Computed values

Q: What does r²SCAN+U+rVV10 give for In2TiF8 [C2/m]?
A: The mean Bader charge (In) is 1.57 e, the mean Bader charge (Ti) is 2.57 e and the mean Bader charge (F) is -0.72 e.

Task: estimate the r2SCAN result for CuZn2 [Cmcm].
Answer: mean Bader charge (Cu) -0.15 e and mean Bader charge (Zn) 0.07 e

Q: What does r2SCAN give for NbCoB3 [Cmcm]?
A: The mean Bader charge (Nb) is 1.48 e, the mean Bader charge (Co) is 0.24 e and the mean Bader charge (B) is -0.57 e.

Q: What does r2SCAN give for Sr2PtAlO6 [R-3m]?
A: The mean Bader charge (Sr) is 1.66 e, the mean Bader charge (Pt) is 1.70 e, the mean Bader charge (Al) is 2.59 e and the mean Bader charge (O) is -1.27 e.

Task: estimate the r2SCAN result for CaIrAuGa2 [P4/nmm].
Answer: mean Bader charge (Ca) 1.47 e, mean Bader charge (Ir) -1.50 e, mean Bader charge (Au) -0.83 e and mean Bader charge (Ga) 0.43 e

Task: estimate the r²SCAN+rVV10 result for Cs2TlPCl6 [Fm-3m].
Answer: mean Bader charge (Cs) 0.89 e, mean Bader charge (Tl) 0.74 e, mean Bader charge (P) 1.18 e and mean Bader charge (Cl) -0.62 e

Task: estimate the r2SCAN result for NiPdCu2 [Pmmn].
Answer: mean Bader charge (Ni) 0.13 e, mean Bader charge (Pd) -0.38 e and mean Bader charge (Cu) 0.13 e

Task: estimate the r²SCAN+U result for MgTi14O25 [C2/c].
Answer: mean Bader charge (Mg) 1.77 e, mean Bader charge (Ti) 2.20 e and mean Bader charge (O) -1.30 e

Q: What does r2SCAN give for Sc2HfCuAu2Zn3 [Amm2]?
A: The mean Bader charge (Sc) is 1.64 e, the mean Bader charge (Hf) is 1.72 e, the mean Bader charge (Cu) is -0.79 e, the mean Bader charge (Au) is -1.82 e and the mean Bader charge (Zn) is -0.19 e.

Task: estimate the r2SCAN result for Sr2GaSi2 [C2/m].
Answer: mean Bader charge (Sr) 1.32 e, mean Bader charge (Ga) -0.58 e and mean Bader charge (Si) -1.03 e

Q: What does r2SCAN give for CaInGa3 [Pmn21]?
A: The mean Bader charge (Ca) is 1.36 e, the mean Bader charge (In) is -0.31 e and the mean Bader charge (Ga) is -0.35 e.

Q: What does r2SCAN give for ZrNbGe [I4/mmm]?
A: The mean Bader charge (Zr) is 1.37 e, the mean Bader charge (Nb) is 0.36 e and the mean Bader charge (Ge) is -1.73 e.

Q: What does r2SCAN give for CoIr3 [C2/m]?
A: The mean Bader charge (Co) is 0.53 e and the mean Bader charge (Ir) is -0.18 e.

Task: estimate the r2SCAN result for MgV2O6 (magnesium metavanadate) [C2/m].
Answer: mean Bader charge (Mg) 1.79 e, mean Bader charge (V) 2.31 e and mean Bader charge (O) -1.07 e

Task: estimate the r2SCAN result for Ba6RhP [R-3].
Answer: mean Bader charge (Ba) 0.75 e, mean Bader charge (Rh) -2.38 e and mean Bader charge (P) -1.98 e

Task: estimate the r2SCAN result for Ca2Mg3Cu [P63/mmc].
Answer: mean Bader charge (Ca) 1.24 e, mean Bader charge (Mg) 0.15 e and mean Bader charge (Cu) -2.91 e

Task: estimate the r2SCAN result for ScMgZr2 [P4/mmm].
Answer: mean Bader charge (Sc) 1.08 e, mean Bader charge (Mg) 1.16 e and mean Bader charge (Zr) -1.11 e

Task: estimate the r2SCAN result for Y5ZrZn6 [Cmmm].
Answer: mean Bader charge (Y) 1.47 e, mean Bader charge (Zr) 1.02 e and mean Bader charge (Zn) -1.39 e

Q: What does r2SCAN give for RbNi2Se3 [R-3m]?
A: The mean Bader charge (Rb) is 0.81 e, the mean Bader charge (Ni) is 0.39 e and the mean Bader charge (Se) is -0.53 e.

Task: estimate the r²SCAN+U result for Ag3UCl2F6 [C2/m].
Answer: mean Bader charge (Ag) 0.69 e, mean Bader charge (U) 3.14 e, mean Bader charge (Cl) -0.55 e and mean Bader charge (F) -0.68 e

Task: estimate the r2SCAN result for fcc lead.
Answer: mean Bader charge (Pb) 0.00 e

Task: estimate the r2SCAN result for HoP5 (holmium pentaphosphide) [P2_1/m].
Answer: mean Bader charge (Ho) 1.82 e and mean Bader charge (P) -0.36 e

Q: What does r²SCAN+rVV10 give for NaAgMgI4 [Imma]?
A: The mean Bader charge (Na) is 0.85 e, the mean Bader charge (Ag) is 0.37 e, the mean Bader charge (Mg) is 1.68 e and the mean Bader charge (I) is -0.72 e.

Task: estimate the r²SCAN+U result for NaFe2Mo2O8(OH)·H2O [Cm].
Answer: mean Bader charge (Na) 0.91 e, mean Bader charge (Fe) 1.54 e, mean Bader charge (Mo) 2.75 e, mean Bader charge (O) -1.14 e and mean Bader charge (H) 0.65 e